Calculated properties

Compound & Symmetry & System & Theory & Remark & Result \\
\hline
perovskite (BaZrO3)_8 cell with In occupying 1 and Ta occupying 1 of the Zr positions & - & lowest arrangement found, stress-free, space group P-1, pseudocubic axes a ≤ b ≤ c, single domain at 0 K and fixed strain & r²SCAN+rVV10 with PBEsol's Born charges and ε∞ & this method missed its lab check; its symmetry isn't settled & mean static permittivity 50.0; static permittivity along a 53.1; static permittivity along b 53.4; static permittivity along c 43.5 \\
RuAl (ruthenium aluminide) & Pm-3m, no. 221 & Ir diffusion via vacancies, on Ru's site, paired with a vacancy of Ru, rich limits set by the pure elements or spontaneous vacancies, ignoring other compounds & optB86b-vdW on r²SCAN geometries & the same calculation in r2SCAN missed its lab check; diffusion in real samples may be far faster & activation energy of diffusion with equilibrium vacancies (Ru-rich) 4.17 eV; activation energy of diffusion with equilibrium vacancies (Al-rich) 2.91 eV \\
Nb & Im-3m & Sb migration by the vacancy mechanism, on Nb's site, paired with a vacancy of Nb & r2SCAN meta-GGA & this method missed its lab check on differences between solutes & activation energy of diffusion with equilibrium vacancies 3.17 eV; activation energy of diffusion at a fixed vacancy concentration 0.38 eV \\
non-crystalline InGaZnO4 & - & O atom (bonded to 2 In, 1 Ga and 1 Zn; 3.65 Å from the defect) at an O vacancy holding one H (charge -1; as H on metal; the missing O was bonded to 1 In, 1 Ga and 1 Zn; nearest metals Ga at 1.7 Å, Zn at 1.7 Å, In at 2.4 Å, Ga at 2.6 Å and In at 2.9 Å) & r2SCAN meta-GGA & such values missed their lab check; a learned potential made the glass; it may ionize in a larger cell; metals trap two of the electrons, and in HSE06 such forms are almost never as stable as charge +1 & quadrupole coupling C_Q of ¹⁷O 1.32 MHz; field-gradient asymmetry η 0.60 \\